At the PBEsol level, the (001) tetragonal MnPd$_{4}$Ag surface (P4/mmm) shows a surface energy of 1.46 J/m2.